At the r2SCAN level, Se_{i} in zincblende zinc(II) selenide (in the q = 0 charge state) (remark: such values missed their lab check, which had only other elements) shows an initial-state Se 3d binding-energy shift from the perfect crystal (mean over 2 atoms 4.2 Å from the defect's centre, the higher in value of 2 sorts there) of 0.11 eV, an initial-state Zn 2p binding-energy shift from the perfect crystal (mean over 2 atoms 4.6 Å from the defect's centre) of -0.01 eV and an initial-state Zn 2p binding-energy shift from the perfect crystal (mean over 2 atoms 4.7 Å from the defect's centre) of -0.01 eV.